Relaxed structures from a DFT study of interstitial H at the (101) twin boundary in monoclinic HfO2

They can include metastable forms and reference structures, such as a clean host or a free molecule. Learned potentials proposed many of the starting structures, and made any amorphous part.

A periodic cell (1 H, 80 Hf and 160 O atoms, charge +1), relaxed in r2SCAN:
241
Lattice="5.1817 7.9432 0 -5.1817 7.9432 0 0 0 33.8204" pbc="T T T"
Hf -2.703 7.95 0.128
Hf 2.479 7.951 0.129
O -3.826 5.984 0.189
O 1.356 5.984 0.189
O -1.031 9.128 0.306
O 4.15 9.128 0.306
O -1.587 6.872 1.5
O 3.595 6.872 1.5
O 1.256 3.81 1.569
Hf -0.18 5.43 1.628
O 1.256 11.753 1.569
Hf -0.18 13.373 1.628
Hf 0.208 1.986 1.741
Hf 0.208 9.929 1.741
O -1.363 3.684 1.822
O -1.363 11.627 1.822
O -3.605 8.396 1.91
O 1.576 8.396 1.91
O -0.984 8.938 3.132
O 4.197 8.938 3.132
O 1.284 5.853 3.159
O 1.284 13.797 3.158
Hf 2.395 4.022 3.446
Hf -2.356 7.452 3.356
Hf 2.825 7.451 3.356
Hf 2.395 11.966 3.446
O 0.979 2.563 3.683
O -1.241 5.637 3.657
O 0.979 10.507 3.684
O -1.241 13.58 3.657
O -1.638 2.996 4.807
O -3.848 7.893 4.835
O 1.333 7.892 4.836
O -1.638 10.939 4.807
Hf -0.206 1.567 5.018
Hf -0.205 9.51 5.019
Hf 0.232 6.071 5.13
Hf 0.232 14.014 5.129
O -1.322 7.683 5.327
O 3.86 7.683 5.326
O 1.7 4.679 5.36
O 1.7 12.622 5.36
O 1.278 2.002 6.524
O -0.879 5.001 6.498
O 1.278 9.945 6.524
O -0.879 12.944 6.497
Hf -2.353 3.615 6.707
Hf -2.353 11.558 6.707
Hf -2.796 8.125 6.81
Hf 2.385 8.125 6.81
O -1.244 9.733 7.012
O 3.938 9.733 7.012
O -4.276 6.748 7.053
O 0.905 6.748 7.054
O 1.349 4.054 8.205
O -1.691 7.037 8.171
O 3.488 7.037 8.169
O 1.348 11.996 8.205
Hf -0.203 5.664 8.393
Hf -0.206 13.607 8.389
Hf 0.237 2.23 8.486
Hf 0.236 10.172 8.488
O -1.314 3.832 8.702
O -3.46 8.798 8.736
O 1.72 8.797 8.736
O -1.316 11.775 8.703
O -3.904 6.1 9.889
O 1.274 6.097 9.896
O -0.862 9.078 9.856
O 4.319 9.077 9.853
Hf -2.351 7.713 10.069
Hf 2.824 7.709 10.069
Hf 2.386 4.277 10.169
Hf 2.385 12.217 10.166
O 0.911 2.894 10.413
O -1.246 5.883 10.388
O 0.912 10.832 10.413
O -1.246 13.828 10.38
O -1.682 3.192 11.537
O -1.68 11.141 11.539
O 1.351 8.141 11.579
O -3.825 8.156 11.576
Hf -0.199 1.814 11.744
Hf -0.199 9.76 11.755
Hf 0.249 14.272 11.839
Hf 0.234 6.325 11.862
O 1.682 4.914 12.102
O -1.306 7.932 12.08
O 3.875 7.935 12.076
O 1.686 12.846 12.089
O -0.918 5.283 13.236
O -0.902 13.237 13.197
O 1.287 2.253 13.263
O 1.269 10.174 13.264
Hf -2.358 3.862 13.422
Hf -2.344 11.827 13.426
Hf -2.788 8.374 13.543
Hf 2.383 8.369 13.535
O -1.238 2.044 13.75
O -4.177 6.906 13.753
O 0.973 6.931 13.782
O -1.26 9.985 13.758
O 1.4 4.251 15.041
O -1.558 7.446 14.987
O 3.569 7.354 14.955
O 1.359 12.179 14.987
Hf -0.191 13.862 15.101
Hf 0.279 2.509 15.184
Hf -0.195 5.909 15.15
Hf 0.21 10.404 15.259
O -1.282 4.07 15.431
O -3.64 8.899 15.44
O -1.233 12.05 15.354
O 1.674 8.999 15.465
H 3.165 9.987 16.101
O 3.951 9.615 16.535
O -3.911 6.386 16.567
O 1.044 6.668 16.591
O -1.328 9.853 16.695
Hf 2.725 7.754 16.811
Hf -2.42 7.949 16.811
Hf -2.803 4.485 16.916
Hf -2.464 11.873 17.043
O -1.341 6.024 17.127
O -1.28 13.902 17.101
O 1.026 2.789 17.18
O 1.03 10.843 17.167
O 1.654 5.05 18.406
O -1.181 8.126 18.499
O 3.95 8.156 18.486
Hf -0.29 2.129 18.644
O -1.652 3.581 18.591
Hf 0.21 6.473 18.571
O -3.745 8.165 18.627
O 1.433 12.959 18.595
Hf 0.166 14.478 18.603
O 1.411 8.197 18.69
Hf -0.134 9.945 18.657
O -1.54 11.445 18.803
O 0.974 3.001 20.005
O -1.27 6.042 20.048
O 3.918 6.083 20.066
O 1.088 10.836 20.052
Hf -2.793 4.444 20.3
Hf 2.394 4.455 20.28
Hf -2.357 7.901 20.363
Hf 2.806 7.922 20.384
O -3.899 6.32 20.628
O 1.267 6.266 20.561
O -0.96 9.387 20.584
O 4.17 9.441 20.564
O -1.285 4.027 21.741
O -3.532 8.921 21.691
O 1.625 8.869 21.734
O -1.288 11.975 21.73
Hf 0.231 2.406 21.945
Hf 0.232 10.338 21.95
Hf -0.197 5.848 22.066
Hf -0.192 13.801 22.072
O 1.363 4.207 22.221
O 1.359 12.155 22.225
O -1.641 7.264 22.25
O 3.544 7.275 22.256
O -1.248 1.963 23.424
O -4.241 6.893 23.42
O 0.95 6.867 23.416
O -1.25 9.91 23.427
Hf -2.792 8.298 23.635
Hf -2.352 3.782 23.749
Hf 2.385 8.29 23.65
Hf -2.35 11.729 23.744
O 1.276 2.161 23.915
O 1.278 10.105 23.922
O -0.883 5.172 23.958
O -0.881 13.117 23.962
O 1.702 4.837 25.085
O -1.312 7.845 25.101
O 3.871 7.844 25.11
O 1.703 12.785 25.084
Hf 0.24 6.234 25.333
Hf 0.241 14.183 25.336
Hf -0.2 1.727 25.421
Hf -0.204 9.672 25.423
O -1.679 3.111 25.642
O -3.829 8.063 25.616
O 1.349 8.056 25.614
O -1.679 11.055 25.642
O 0.916 2.792 26.767
O -1.246 5.793 26.802
O 0.917 10.735 26.767
O -1.245 13.736 26.804
Hf 2.385 4.179 27.008
Hf 2.385 12.123 27.008
Hf -2.351 7.616 27.107
Hf 2.831 7.615 27.11
O -3.902 5.999 27.295
O 1.279 5.997 27.295
O -0.884 9.006 27.315
O 4.297 9.007 27.316
O -1.32 3.735 28.488
O -3.487 8.664 28.46
O 1.694 8.663 28.46
O -1.32 11.677 28.489
Hf 0.233 2.118 28.689
Hf 0.234 10.062 28.689
Hf -0.206 5.559 28.799
Hf -0.206 13.502 28.799
O 1.335 3.938 28.984
O -1.633 6.992 29.009
O 3.549 6.992 29.01
O 1.335 11.881 28.984
O -4.198 6.543 30.137
O 0.984 6.543 30.137
O -1.241 9.624 30.158
O 3.94 9.624 30.158
Hf -2.787 8.006 30.373
Hf 2.394 8.007 30.374
Hf -2.356 11.436 30.462
Hf 2.826 11.436 30.462
O -0.987 4.982 30.685
O -3.897 9.836 30.662
O 1.284 9.836 30.662
O -0.987 12.925 30.685
O 1.575 4.429 31.909
O 1.575 12.372 31.909
O -1.362 7.663 31.992
O 3.819 7.664 31.992
Hf 0.209 5.963 32.079
Hf 0.209 13.906 32.079
Hf -0.18 1.465 32.19
Hf -0.18 9.408 32.19
O -1.586 2.907 32.318
O -3.925 7.787 32.252
O 1.256 7.787 32.252
O -1.586 10.85 32.318
O -1.032 5.159 33.511
O -1.032 13.102 33.511
O -3.826 9.957 33.631
O 1.356 9.957 33.631
Hf 2.478 3.98 33.691
Hf 2.478 11.923 33.691

A periodic cell (80 Hf and 160 O atoms), relaxed in r2SCAN:
240
Lattice="5.1817 7.9432 0 -5.1817 7.9432 0 0 0 33.8204" pbc="T T T"
Hf -2.704 7.951 0.128
Hf 2.478 7.951 0.128
O -3.827 5.985 0.189
O 1.355 5.985 0.189
O -1.032 9.128 0.305
O 4.15 9.128 0.305
O -1.588 6.873 1.499
O 3.594 6.873 1.499
O 1.254 3.811 1.567
Hf -0.182 5.431 1.631
O 1.254 11.754 1.567
Hf -0.182 13.374 1.631
Hf 0.206 1.986 1.742
Hf 0.206 9.93 1.742
O -1.365 3.685 1.821
O -1.365 11.628 1.821
O -3.606 8.398 1.908
O 1.575 8.398 1.909
O -0.988 8.939 3.13
O 4.194 8.939 3.13
O 1.282 5.854 3.156
O 1.282 13.798 3.155
Hf -2.358 7.452 3.36
Hf 2.824 7.452 3.36
Hf 2.392 4.022 3.45
Hf 2.392 11.966 3.45
O 0.975 2.565 3.682
O -1.243 5.639 3.655
O 0.975 10.508 3.682
O -1.243 13.582 3.655
O -1.639 2.998 4.804
O -3.851 7.893 4.832
O 1.331 7.893 4.832
O -1.64 10.941 4.804
Hf -0.208 1.568 5.025
Hf -0.208 9.511 5.025
Hf 0.229 6.071 5.137
Hf 0.229 14.014 5.136
O -1.325 7.686 5.324
O 3.857 7.686 5.323
O 1.699 4.681 5.358
O 1.7 12.624 5.358
O 1.276 2.003 6.519
O -0.884 5.004 6.495
O 1.276 9.947 6.519
O -0.885 12.946 6.494
Hf -2.356 3.616 6.716
Hf -2.357 11.558 6.716
Hf -2.8 8.124 6.819
Hf 2.382 8.125 6.819
O -1.246 9.736 7.007
O 3.936 9.736 7.008
O -4.282 6.75 7.05
O 0.9 6.75 7.051
O 1.345 4.056 8.201
O -1.692 7.039 8.167
O 3.489 7.04 8.166
O 1.345 11.998 8.199
Hf -0.207 5.664 8.403
Hf -0.209 13.606 8.399
Hf 0.232 2.228 8.498
Hf 0.233 10.172 8.497
O -1.318 3.836 8.698
O -3.461 8.799 8.732
O 1.72 8.8 8.733
O -1.32 11.778 8.698
O -0.871 9.082 9.848
O 4.312 9.081 9.849
O -3.909 6.1 9.886
O 1.272 6.099 9.891
Hf -2.356 7.713 10.081
Hf 2.824 7.711 10.081
Hf 2.382 4.276 10.183
Hf 2.384 12.217 10.182
O 0.905 2.894 10.409
O -1.25 5.889 10.382
O 0.901 10.839 10.406
O -1.25 13.83 10.376
O -1.675 3.201 11.532
O -1.689 11.143 11.54
O 1.347 8.148 11.569
O -3.83 8.153 11.57
Hf -0.197 1.815 11.766
Hf -0.209 9.767 11.764
Hf 0.23 6.326 11.875
Hf 0.241 14.265 11.857
O 1.675 4.909 12.098
O -1.31 7.94 12.072
O 3.872 7.939 12.066
O 1.689 12.85 12.089
O -0.922 5.297 13.232
O 1.262 10.191 13.238
O -0.919 13.234 13.199
O 1.277 2.244 13.264
Hf -2.349 3.862 13.443
Hf 2.377 8.388 13.537
Hf -2.376 11.816 13.454
Hf -2.794 8.38 13.555
O -1.251 2.046 13.738
O -4.185 6.91 13.75
O 0.985 6.926 13.768
O -1.266 9.991 13.755
O 3.583 7.384 14.936
O -1.544 7.442 14.98
O 1.362 12.168 14.988
O 1.385 4.244 15.062
Hf -0.192 13.865 15.113
Hf -0.157 5.907 15.167
Hf 0.199 2.458 15.282
Hf 0.206 10.406 15.264
O -1.273 4.088 15.412
O -3.615 8.901 15.44
O 1.639 9.004 15.43
O -1.238 12.056 15.351
O -3.891 6.373 16.55
O 1.075 6.718 16.589
O 4.08 9.571 16.625
O -1.317 9.846 16.697
Hf -2.419 7.921 16.791
Hf 2.78 7.905 16.772
Hf -2.755 4.397 16.92
Hf -2.466 11.901 17.037
O -1.306 6.001 17.122
O -1.259 13.939 17.077
O 1.067 2.82 17.211
O 1.009 10.847 17.18
O 1.676 5.08 18.412
Hf 0.235 6.499 18.54
O -1.216 8.116 18.5
Hf -0.292 2.06 18.591
O -1.655 3.55 18.608
O 3.906 8.107 18.553
O -3.785 8.166 18.623
Hf -0.152 9.933 18.648
O 1.49 12.989 18.581
Hf 0.158 14.456 18.575
O 1.38 8.246 18.715
O -1.54 11.456 18.802
O 0.979 2.998 20.001
O -1.246 6.041 20.052
O 3.944 6.056 20.085
O 1.052 10.866 20.052
Hf -2.778 4.429 20.282
Hf 2.391 4.442 20.269
Hf -2.363 7.879 20.351
Hf 2.808 7.899 20.384
O -3.879 6.306 20.641
O 1.284 6.272 20.569
O -0.968 9.376 20.587
O 4.165 9.439 20.567
O -1.285 4.028 21.749
O -3.528 8.911 21.693
O 1.637 8.883 21.737
O -1.295 11.964 21.745
Hf 0.232 2.399 21.911
Hf 0.23 10.333 21.938
Hf -0.193 5.844 22.048
Hf -0.185 13.784 22.058
O 1.359 4.209 22.227
O 1.361 12.147 22.235
O -1.637 7.261 22.253
O 3.551 7.268 22.266
O -1.244 1.963 23.427
O -4.244 6.889 23.424
O 0.945 6.873 23.416
O -1.248 9.905 23.434
Hf -2.792 8.292 23.622
Hf 2.388 8.289 23.64
Hf -2.347 3.778 23.736
Hf -2.352 11.722 23.731
O 1.28 2.159 23.916
O 1.279 10.104 23.932
O -0.885 5.174 23.96
O -0.881 13.111 23.967
O 1.707 4.838 25.086
O -1.313 7.844 25.107
O 3.872 7.844 25.114
O 1.71 12.785 25.087
Hf 0.24 6.231 25.32
Hf 0.242 14.177 25.324
Hf -0.197 1.724 25.407
Hf -0.204 9.668 25.413
O -1.674 3.11 25.645
O -3.83 8.061 25.62
O 1.35 8.055 25.619
O -1.677 11.053 25.645
O 0.914 2.793 26.767
O -1.243 5.793 26.805
O 0.914 10.736 26.769
O -1.243 13.736 26.807
Hf 2.385 4.177 26.999
Hf 2.386 12.12 26.998
Hf -2.351 7.614 27.098
Hf 2.832 7.614 27.101
O -3.901 5.997 27.298
O 1.28 5.997 27.298
O -0.885 9.004 27.318
O 4.296 9.007 27.317
O -1.32 3.735 28.49
O -3.483 8.665 28.461
O 1.698 8.664 28.461
O -1.32 11.676 28.491
Hf 0.233 2.116 28.681
Hf 0.234 10.06 28.682
Hf -0.205 5.558 28.791
Hf -0.206 13.5 28.792
O 1.334 3.938 28.986
O -1.632 6.991 29.011
O 3.551 6.992 29.012
O 1.334 11.881 28.987
O -4.201 6.544 30.137
O 0.981 6.545 30.137
O -1.24 9.624 30.16
O 3.941 9.625 30.159
Hf -2.788 8.005 30.367
Hf 2.394 8.005 30.368
Hf -2.356 11.435 30.457
Hf 2.827 11.436 30.458
O -0.987 4.981 30.686
O -3.897 9.836 30.663
O 1.285 9.836 30.663
O -0.988 12.924 30.686
O 1.575 4.43 31.909
O 1.575 12.374 31.909
O -1.363 7.663 31.992
O 3.819 7.663 31.992
Hf 0.207 5.963 32.076
Hf 0.207 13.907 32.076
Hf -0.18 1.465 32.187
Hf -0.181 9.408 32.187
O -1.586 2.907 32.319
O -3.926 7.787 32.253
O 1.256 7.787 32.253
O -1.587 10.85 32.319
O -1.032 5.159 33.511
O -1.033 13.102 33.511
O -3.827 9.958 33.629
O 1.355 9.958 33.63
Hf 2.477 3.981 33.691
Hf 2.477 11.924 33.691

A periodic cell (1 H, 80 Hf and 160 O atoms, charge +1), relaxed in r2SCAN:
241
Lattice="5.1817 7.9432 0 -5.1817 7.9432 0 0 0 33.8204" pbc="T T T"
Hf -2.716 7.966 0.121
Hf 2.466 7.966 0.121
O -3.838 5.999 0.181
O 1.343 5.999 0.181
O -1.043 9.143 0.3
O 4.139 9.143 0.3
O -1.6 6.892 1.494
O 3.582 6.892 1.494
O 1.242 3.829 1.56
Hf -0.194 5.45 1.621
O 1.242 11.772 1.56
Hf -0.193 13.393 1.622
Hf 0.195 2.005 1.734
Hf 0.195 9.948 1.733
O -1.377 3.705 1.819
O -1.377 11.649 1.819
O -3.62 8.414 1.902
O 1.562 8.414 1.902
O 1.269 5.878 3.149
O -1.002 8.966 3.126
O 4.18 8.966 3.126
O 1.269 13.821 3.15
Hf 2.379 4.048 3.438
Hf -2.371 7.477 3.35
Hf 2.812 7.477 3.35
Hf 2.379 11.991 3.439
O 0.968 2.585 3.675
O -1.257 5.664 3.653
O 0.968 10.528 3.675
O -1.257 13.608 3.654
O -1.65 3.032 4.802
O -3.864 7.922 4.828
O 1.318 7.923 4.827
O -1.648 10.977 4.802
Hf -0.222 1.6 5.013
Hf -0.222 9.542 5.012
Hf 0.218 6.102 5.121
Hf 0.217 14.045 5.125
O -1.337 7.717 5.322
O 3.845 7.718 5.323
O 1.678 4.704 5.351
O 1.678 12.647 5.351
O 1.261 2.038 6.516
O -0.903 5.045 6.494
O 1.262 9.982 6.516
O -0.903 12.992 6.497
Hf -2.37 3.654 6.704
Hf -2.368 11.599 6.702
Hf -2.816 8.163 6.802
Hf 2.368 8.163 6.804
O -4.283 6.775 7.046
O 0.899 6.775 7.042
O -1.263 9.775 7.008
O 3.919 9.775 7.009
O 1.33 4.095 8.197
O -1.699 7.096 8.168
O 3.487 7.096 8.17
O 1.332 12.044 8.198
Hf -0.225 5.711 8.383
Hf -0.218 13.655 8.394
Hf 0.221 2.274 8.481
Hf 0.222 10.22 8.477
O -1.333 3.883 8.707
O -3.501 8.819 8.725
O 1.684 8.823 8.725
O -1.328 11.828 8.701
O -3.924 6.143 9.901
O 1.258 6.148 9.88
O -0.903 9.154 9.85
O 4.279 9.158 9.857
Hf -2.377 7.765 10.066
Hf 2.814 7.767 10.065
Hf -2.816 4.336 10.173
Hf 2.366 4.33 10.158
O 0.93 2.906 10.398
O -1.271 5.944 10.377
O 0.926 10.864 10.393
O -1.268 13.892 10.392
O -1.647 11.262 11.547
O -1.664 3.3 11.561
O -3.846 8.191 11.59
O 1.339 8.192 11.583
Hf -0.209 9.826 11.737
Hf -0.218 1.884 11.751
Hf 0.219 6.384 11.834
Hf 0.205 14.331 11.891
O 1.6 4.912 12.068
O -1.314 8.003 12.07
O 3.868 8.012 12.074
O 1.609 12.882 12.121
O 1.26 2.312 13.249
O -1.005 5.431 13.205
O 1.281 10.273 13.206
O -1.048 13.441 13.262
Hf -2.399 3.911 13.439
Hf -2.394 11.895 13.412
Hf -2.811 8.427 13.528
Hf 2.379 8.405 13.541
O 1.05 6.873 13.741
O -1.26 10.047 13.719
O -1.271 2.077 13.77
O -4.217 6.983 13.816
O -1.544 7.505 15.017
O 1.352 4.302 15.087
Hf -0.219 5.949 15.067
Hf 0.243 2.55 15.239
O 3.52 7.575 15.229
Hf 0.147 10.503 15.197
O 1.375 12.156 15.183
Hf -0.313 13.996 15.215
O -1.25 4.157 15.279
O 1.382 8.95 15.264
O -1.298 12.079 15.271
O -3.505 9.07 15.4
H 1.951 6.178 16.557
O -4.117 6.79 16.596
O 1.184 6.768 16.584
O -1.294 2.089 16.683
O -1.232 9.962 16.748
Hf -2.483 7.952 16.779
Hf 2.478 8.557 16.908
Hf -2.413 4.017 17.021
O -1.242 5.896 17.092
Hf -2.368 11.807 17.07
O 1.092 2.74 17.214
O -1.156 13.572 17.18
O 1.33 10.383 17.268
O 1.63 5.026 18.372
O 3.921 8.106 18.399
O 1.572 12.908 18.371
O -1.222 8.075 18.451
Hf 0.185 14.394 18.526
Hf 0.195 6.419 18.621
Hf -0.131 1.973 18.669
O -3.789 8.226 18.741
Hf -0.171 9.888 18.713
O -1.53 3.507 18.82
O 1.361 8.191 18.764
O -1.571 11.362 18.894
O 1.008 2.967 20.049
O -1.263 6.028 20.062
O 3.923 6.041 20.061
O 1.022 10.878 20.055
Hf -2.796 4.42 20.27
Hf 2.389 4.44 20.292
Hf -2.384 7.863 20.372
Hf 2.841 7.865 20.38
O -3.907 6.229 20.541
O 1.255 6.238 20.564
O -0.906 9.265 20.604
O 4.265 9.296 20.583
O -1.307 3.984 21.737
O -3.509 8.897 21.71
O 1.681 8.886 21.715
O -1.302 11.926 21.736
Hf 0.234 2.378 21.959
Hf 0.242 10.309 21.967
Hf -0.21 5.813 22.077
Hf -0.192 13.751 22.056
O 1.354 4.199 22.239
O 1.352 12.137 22.234
O -1.696 7.183 22.269
O 3.506 7.192 22.266
O -1.251 1.931 23.427
O -4.273 6.882 23.4
O 0.908 6.881 23.407
O -1.25 9.873 23.429
Hf -2.8 8.266 23.642
Hf 2.385 8.263 23.641
Hf -2.359 3.757 23.744
Hf -2.355 11.703 23.745
O 1.271 2.144 23.916
O 1.273 10.084 23.918
O -0.868 5.124 23.966
O -0.867 13.071 23.956
O 1.716 4.843 25.078
O -1.32 7.82 25.109
O 3.863 7.821 25.108
O 1.714 12.784 25.076
Hf 0.233 6.219 25.332
Hf 0.23 14.162 25.325
Hf -0.209 1.709 25.42
Hf -0.209 9.65 25.422
O -1.699 3.081 25.642
O -3.838 8.043 25.607
O 1.345 8.043 25.61
O -1.696 11.026 25.642
O 0.9 2.793 26.758
O -1.25 5.778 26.802
O 0.899 10.735 26.759
O -1.25 13.722 26.8
Hf 2.379 4.17 27.003
Hf 2.378 12.113 27.002
Hf -2.36 7.603 27.105
Hf 2.824 7.604 27.106
O 1.272 5.99 27.29
O -0.885 8.989 27.315
O 4.298 8.989 27.314
O 1.272 13.933 27.288
O -1.329 3.727 28.486
O -3.489 8.667 28.452
O 1.693 8.667 28.452
O -1.329 11.671 28.485
Hf 0.225 2.116 28.683
Hf 0.225 10.058 28.683
Hf -0.214 5.554 28.795
Hf -0.213 13.498 28.793
O 1.326 3.937 28.977
O -1.646 6.984 29.006
O 3.536 6.984 29.006
O 1.326 11.88 28.977
O -4.211 6.55 30.129
O 0.971 6.55 30.129
O -1.25 9.625 30.155
O 3.932 9.624 30.155
Hf -2.796 8.009 30.366
Hf 2.386 8.009 30.366
Hf -2.365 11.439 30.456
Hf 2.817 11.438 30.456
O -0.993 4.982 30.68
O -3.907 9.84 30.654
O 1.275 9.84 30.654
O -0.993 12.925 30.68
O 1.566 4.439 31.902
O 1.566 12.382 31.902
O -1.373 7.67 31.989
O 3.809 7.67 31.989
Hf 0.198 5.973 32.072
Hf 0.198 13.916 32.072
Hf -0.191 1.473 32.183
O -3.936 7.797 32.244
O 1.246 7.797 32.244
Hf -0.191 9.416 32.184
O -1.597 2.916 32.313
O -1.597 10.859 32.313
O -1.044 5.172 33.505
O -1.044 13.115 33.505
O -3.837 9.97 33.623
O 1.344 9.97 33.623
Hf 2.467 3.993 33.684
Hf 2.467 11.936 33.684

A periodic cell (1 H, 80 Hf and 160 O atoms, charge +1), relaxed in r2SCAN:
241
Lattice="5.1817 7.9432 0 -5.1817 7.9432 0 0 0 33.8204" pbc="T T T"
Hf -2.718 7.967 0.125
Hf 2.464 7.967 0.125
O -3.841 6.001 0.188
O 1.34 6.001 0.188
O -1.046 9.144 0.308
O 4.136 9.145 0.308
O -1.602 6.892 1.5
O 3.581 6.893 1.5
O 1.243 3.83 1.566
Hf -0.194 5.451 1.625
O 1.243 11.773 1.566
Hf -0.194 13.394 1.625
Hf 0.195 2.006 1.738
Hf 0.195 9.949 1.737
O -1.376 3.706 1.828
O -1.376 11.649 1.828
O -3.62 8.415 1.91
O 1.562 8.416 1.91
O -1 8.965 3.133
O 4.183 8.966 3.133
O 1.269 5.88 3.157
O 1.269 13.822 3.157
Hf 2.38 4.051 3.442
Hf -2.371 7.478 3.355
Hf 2.812 7.479 3.353
Hf 2.38 11.993 3.443
O 0.969 2.588 3.683
O -1.256 5.666 3.661
O 0.968 10.531 3.682
O -1.256 13.61 3.661
O -1.65 3.032 4.808
O -3.862 7.924 4.836
O 1.32 7.925 4.834
O -1.65 10.977 4.807
Hf -0.22 1.602 5.017
Hf -0.222 9.544 5.015
Hf 0.218 6.105 5.127
Hf 0.218 14.047 5.128
O -1.336 7.718 5.33
O 3.846 7.719 5.329
O 1.681 4.709 5.359
O 1.682 12.652 5.358
O 1.264 2.04 6.526
O -0.896 5.045 6.502
O 1.264 9.985 6.52
O -0.896 12.989 6.501
Hf -2.366 3.658 6.707
Hf -2.366 11.601 6.705
Hf -2.813 8.165 6.809
Hf 2.369 8.166 6.803
O -1.26 9.776 7.012
O 3.922 9.776 7.016
O -4.283 6.781 7.053
O 0.898 6.783 7.052
O 1.332 4.099 8.204
O -1.704 7.088 8.177
O 3.486 7.091 8.172
O 1.337 12.049 8.2
Hf -0.221 5.713 8.392
Hf -0.211 13.651 8.396
Hf 0.223 2.277 8.485
Hf 0.225 10.224 8.476
O -1.331 3.882 8.716
O -3.495 8.825 8.738
O 1.694 8.834 8.73
O -1.329 11.827 8.704
O -0.898 9.148 9.843
O -3.918 6.141 9.908
O 1.26 6.154 9.891
O 4.29 9.151 9.862
Hf -2.375 7.758 10.074
Hf 2.819 7.761 10.054
Hf -2.807 4.336 10.18
Hf 2.366 4.34 10.159
O 0.921 2.925 10.409
O -1.26 5.939 10.39
O 0.912 10.888 10.395
O -1.259 13.884 10.392
O -1.678 11.239 11.543
O -1.659 3.287 11.575
O -3.848 8.192 11.603
O 1.328 8.212 11.568
Hf -0.23 9.834 11.723
Hf -0.196 1.874 11.753
Hf 0.213 6.382 11.869
Hf 0.208 14.321 11.895
O 1.635 4.949 12.087
O -1.321 7.997 12.07
O 3.864 7.995 12.07
O 1.661 12.915 12.131
O -0.959 5.415 13.237
O 1.264 10.314 13.161
O 1.265 2.319 13.257
O -0.97 13.356 13.259
Hf -2.361 3.925 13.438
Hf 2.341 8.496 13.436
Hf -2.393 11.876 13.416
Hf -2.81 8.425 13.545
O -1.254 10.013 13.722
O -1.262 2.046 13.771
O 1.052 6.94 13.778
O -4.225 6.982 13.832
O -1.558 7.494 15.023
O 1.353 4.324 15.098
Hf -0.171 5.974 15.173
H 2.655 6.725 15.233
O 3.413 7.337 15.201
O 1.553 9.071 15.23
Hf 0.122 10.449 15.23
O 1.328 12.168 15.193
Hf -0.124 13.806 15.228
Hf 0.228 2.559 15.272
O -1.263 4.15 15.307
O -1.315 12.036 15.26
O -3.519 9.077 15.409
O -4.096 6.798 16.602
O 1.025 6.932 16.63
O -1.301 2.009 16.685
O -1.258 9.948 16.747
Hf -2.472 7.967 16.786
Hf 2.35 8.498 17.007
Hf -2.401 3.969 17.061
O -1.277 5.857 17.124
Hf -2.406 11.878 17.064
O 1.058 2.775 17.223
O -1.028 13.481 17.174
O 1.28 10.36 17.289
O 1.656 5.069 18.376
O 3.878 8.048 18.397
O 1.583 12.895 18.377
O -1.254 8.082 18.477
Hf 0.191 14.379 18.547
Hf 0.205 6.444 18.57
Hf -0.142 1.927 18.662
O -3.813 8.23 18.745
Hf -0.221 9.905 18.746
O -1.557 3.452 18.838
O 1.333 8.236 18.861
O -1.631 11.348 18.891
O 0.972 2.974 20.042
O -1.266 6.016 20.06
O 0.978 10.905 20.072
O -1.253 13.963 20.078
Hf -2.799 4.418 20.284
Hf 2.368 4.432 20.3
Hf -2.385 7.846 20.381
Hf 2.83 7.841 20.405
O -3.91 6.225 20.548
O 1.254 6.232 20.574
O -0.924 9.266 20.631
O 4.27 9.262 20.581
O -1.317 3.972 21.744
O -3.513 8.894 21.714
O 1.686 8.897 21.731
O -1.319 11.918 21.751
Hf 0.223 2.366 21.956
Hf 0.234 10.307 21.983
Hf -0.214 5.804 22.069
Hf -0.201 13.738 22.066
O 1.339 4.188 22.246
O 1.346 12.138 22.249
O -1.705 7.172 22.275
O 3.493 7.175 22.288
O -4.285 6.879 23.407
O 0.893 6.882 23.409
O -1.258 9.866 23.442
O 3.925 9.867 23.434
Hf -2.808 8.26 23.646
Hf 2.375 8.26 23.653
Hf -2.362 3.753 23.752
Hf -2.367 11.695 23.75
O 1.263 2.138 23.922
O 1.264 10.084 23.933
O -0.873 5.118 23.968
O -0.871 13.059 23.968
O 1.711 4.842 25.084
O -1.329 7.815 25.118
O 3.855 7.816 25.119
O 1.712 12.784 25.085
Hf 0.223 6.215 25.332
Hf 0.224 14.156 25.33
Hf -0.214 1.704 25.425
Hf -0.219 9.647 25.43
O -3.845 8.039 25.614
O 1.336 8.039 25.617
O -1.705 3.076 25.651
O -1.707 11.021 25.652
O 0.891 2.792 26.765
O -1.256 5.774 26.81
O 0.89 10.735 26.767
O -1.256 13.718 26.809
Hf 2.372 4.168 27.008
Hf 2.372 12.109 27.008
Hf -2.367 7.598 27.11
Hf 2.817 7.6 27.111
O 1.266 5.988 27.297
O -0.891 8.984 27.324
O 4.292 8.985 27.322
O 1.266 13.931 27.297
O -1.335 3.725 28.494
O -3.493 8.666 28.459
O 1.689 8.666 28.46
O -1.335 11.668 28.494
Hf 0.219 2.113 28.687
Hf 0.219 10.056 28.689
Hf -0.219 5.552 28.798
Hf -0.219 13.495 28.798
O 1.32 3.935 28.984
O -1.652 6.98 29.014
O 3.53 6.981 29.014
O 1.32 11.878 28.985
O -4.218 6.55 30.136
O 0.964 6.55 30.136
O -1.254 9.622 30.163
O 3.928 9.622 30.163
Hf -2.801 8.007 30.37
Hf 2.381 8.008 30.371
Hf -2.37 11.436 30.46
Hf 2.812 11.436 30.461
O -0.999 4.98 30.688
O -3.911 9.839 30.661
O 1.271 9.839 30.662
O -0.999 12.923 30.688
O 1.562 4.439 31.909
O 1.563 12.382 31.909
O -1.379 7.67 31.998
O 3.803 7.67 31.999
Hf 0.194 5.972 32.076
Hf 0.194 13.915 32.076
Hf -0.194 1.472 32.188
Hf -0.195 9.415 32.188
O -1.601 2.914 32.319
O -3.94 7.796 32.25
O 1.241 7.796 32.25
O -1.601 10.858 32.319
O -1.045 5.17 33.513
O -1.045 13.113 33.513
O -3.84 9.969 33.63
O 1.342 9.97 33.63
Hf 2.465 3.993 33.688
Hf 2.465 11.936 33.688
